{"compound": "aqueous conversion of [In(C3H5NO2S)(H2O)4]⁺ (octahedral, singlet, ligand bound by 1 amine N and 1 thiol S) to [In(C3H5NO2S)(H2O)5]⁺ (capped trigonal prismatic, singlet, ligand bound by 1 amine N and 1 thiol S)", "system": "balanced by liquid water; ligand, in any protonation state: L-cysteinate", "method": "ωB97M-V/SMD//B3LYP-D4 with 12 explicit outer waters and a learned potential's vibrations", "remark": "not checked against measurements; unsure by about 10 kJ/mol", "ΔG° at 25 °C [kJ/mol]": 19.0}
{"compound": "aqueous conversion of [FeCl5(H2O)]²⁻ (octahedral, sextet) to [FeCl5]²⁻ (trigonal bipyramidal, sextet)", "system": "balanced by liquid water", "method": "ωB97M-V/SMD//B3LYP-D4 with 12 explicit outer waters and a learned potential's vibrations", "remark": "not checked against measurements; unsure by about 10 kJ/mol", "ΔG° at 25 °C [kJ/mol]": 11.0}
{"compound": "the aqueous conversion of [In(C4H3O4)(OH)(H2O)4]⁺ (octahedral, singlet, ligand bound by 1 carboxyl O, protonated at carboxyl O) to [In(C4H3O4)(OH)(H2O)3]⁺ (octahedral, singlet, ligand bound by 2 carboxyl O, protonated at carboxyl O)", "system": "balanced by liquid water; ligand, in any protonation state: maleate", "method": "LC-ωPBE-D3(BJ)/SMD//B3LYP-D4 with no outer waters", "remark": "not checked against measurements", "ΔG° at 25 °C [kJ/mol]": -3.1}
{"compound": "aqueous conversion of [In(C4H5O4)(OH)(H2O)4]⁺ (octahedral, singlet, ligand bound by 1 carboxyl O, protonated at carboxyl O) to [In(C4H4O4)(H2O)5]⁺ (octahedral, singlet, ligand bound by 1 carboxyl O)", "system": "balanced by liquid water; ligand, in any protonation state: succinate", "method": "PBE0-D3(BJ)/SMD//B3LYP-D4 with no outer waters", "remark": "not checked against measurements", "ΔG° at 25 °C [kJ/mol]": -4.9}
{"compound": "aqueous conversion of [WO(O2)2(OH)2]²⁻ (distorted pentagonal bipyramidal, singlet, ligand bound by 4 O) to [WO2(O2)2]²⁻ (pentagonal pyramidal, singlet, ligand bound by 4 O)", "system": "balanced by liquid water; ligand, in any protonation state: peroxide", "method": "r2SCAN-D4/SMD//B3LYP-D4 with no outer waters", "remark": "not checked against measurements", "ΔG° at 25 °C [kJ/mol]": -5.0}
{"compound": "the aqueous conversion of [MoO2(H2PO4)2(OH)(H2O)]⁻ (distorted octahedral, singlet, ligand bound by 2 phosphoryl O, protonated at phosphoryl O ×4) to [MoO2(HPO4)(H2PO4)(H2O)]⁻ (octahedral, singlet, ligand bound by 3 phosphoryl O, protonated at phosphoryl O ×3)", "system": "balanced by liquid water; ligand, in any protonation state: phosphate", "method": "r2SCAN-D4/SMD//B3LYP-D4 with no outer waters", "remark": "not checked against measurements", "ΔG° at 25 °C [kJ/mol]": -2.1}
{"compound": "the aqueous conversion of [Y(NO3)(H2O)7]²⁺ (capped square antiprismatic, singlet, ligand bound by 2 O) to [Y(NO3)(H2O)6]²⁺ (square antiprismatic, singlet, ligand bound by 2 O)", "system": "balanced by liquid water; ligand, in any protonation state: nitrate", "method": "ωB97M-V/SMD//B3LYP-D4 with no outer waters", "remark": "not checked against measurements", "ΔG° at 25 °C [kJ/mol]": -0.5}
{"compound": "aqueous conversion of [Zn(HO2)2(H2O)3] (trigonal bipyramidal, singlet, ligand bound by 2 O, protonated at O ×2) to [Zn(HO2)(H2O2)(OH)(H2O)2] (trigonal bipyramidal, singlet, ligand bound by 1 O and 1 OH, protonated at O ×2 and coordinated O)", "system": "balanced by liquid water; ligand, in any protonation state: peroxide", "method": "PBE0-D3(BJ)/SMD//B3LYP-D4 with no outer waters", "remark": "not checked against measurements", "ΔG° at 25 °C [kJ/mol]": -5.4}
{"compound": "conversion of singlet distorted octahedral [Sn(OH)4(H2O)2] to singlet trigonal bipyramidal [Sn(OH)4(H2O)] in aqueous solution", "system": "balanced by liquid water", "method": "LC-ωPBE-D3(BJ)/SMD//B3LYP-D4 with no outer waters", "remark": "not checked against measurements", "ΔG° at 25 °C [kJ/mol]": 1.5}
{"compound": "aqueous conversion of [Co(HO2)2(H2O)3] (trigonal bipyramidal, quartet, ligand bound by 2 O, protonated at O ×2) to [Co(HO2)2(H2O)4] (octahedral, quartet, ligand bound by 2 O, protonated at O ×2)", "system": "balanced by liquid water; ligand, in any protonation state: peroxide", "method": "ωB97M-V/SMD//B3LYP-D4 with no outer waters", "remark": "not checked against measurements", "ΔG° at 25 °C [kJ/mol]": 4.4}
{"compound": "the aqueous conversion of [Cu(NO3)2(H2O)4] (octahedral, doublet, ligand bound by 2 O) to [Cu(NO3)2(H2O)2] (square planar, doublet, ligand bound by 2 O)", "system": "balanced by liquid water; ligand, in any protonation state: nitrate", "method": "ωB97M-V/SMD//B3LYP-D4 with no outer waters", "remark": "not checked against measurements", "ΔG° at 25 °C [kJ/mol]": -0.6}
{"compound": "the aqueous conversion of [In(C5H5N)(H2O)5]³⁺ (octahedral, singlet, ligand bound by 1 ring N) to [In(C5H5N)(H2O)6]³⁺ (pentagonal bipyramidal, singlet, ligand bound by 1 ring N)", "system": "balanced by liquid water; ligand, in any protonation state: pyridine", "method": "ωB97M-V/SMD//B3LYP-D4 with 12 explicit outer waters and a learned potential's vibrations", "remark": "not checked against measurements; unsure by about 10 kJ/mol", "ΔG° at 25 °C [kJ/mol]": 43.0}
{"compound": "aqueous conversion of [Zn(C2H3O2)(OH)(H2O)3] (trigonal bipyramidal, singlet, ligand bound by 1 carboxyl O) to [Zn(C2H3O2)(OH)(H2O)] (tetrahedral, singlet, ligand bound by 2 carboxyl O)", "system": "balanced by liquid water; ligand, in any protonation state: acetate", "method": "ωB97M-V/SMD//B3LYP-D4 with no outer waters", "remark": "not checked against measurements", "ΔG° at 25 °C [kJ/mol]": 4.8}
{"compound": "aqueous conversion of [Zn(NO2)(H2O)4]⁺ (distorted octahedral, singlet, ligand bound by 2 O) to [Zn(NO2)(H2O)3]⁺ (trigonal bipyramidal, singlet, ligand bound by 2 O)", "system": "balanced by liquid water; ligand, in any protonation state: nitrite", "method": "LC-ωPBE-D3(BJ)/SMD//B3LYP-D4 with no outer waters", "remark": "not checked against measurements", "ΔG° at 25 °C [kJ/mol]": 5.3}
{"compound": "the aqueous conversion of [Ni(C2H6NO)(H2O)4]⁺ (octahedral, triplet, ligand bound by 1 alcohol O and 1 amine N) to [Ni(C2H7NO)(OH)(H2O)4]⁺ (octahedral, triplet, ligand bound by 1 amine N, protonated at alcohol O)", "system": "balanced by liquid water; ligand, in any protonation state: ethanolamine", "method": "ωB97M-V/SMD//B3LYP-D4 with no outer waters", "remark": "not checked against measurements", "ΔG° at 25 °C [kJ/mol]": 5.0}
{"compound": "aqueous conversion of [Cu(C2H7NO)2(H2O)2]²⁺ (octahedral, doublet, ligand bound by 2 alcohol OH and 2 amine N, protonated at coordinated alcohol O ×2) to [Cu(C2H7NO)2(H2O)3]²⁺ (octahedral, doublet, ligand bound by 1 alcohol OH and 2 amine N, protonated at alcohol O and coordinated alcohol O)", "system": "balanced by liquid water; ligand, in any protonation state: ethanolamine", "method": "LC-ωPBE-D3(BJ)/SMD//B3LYP-D4 with no outer waters", "remark": "not checked against measurements", "ΔG° at 25 °C [kJ/mol]": 18.5}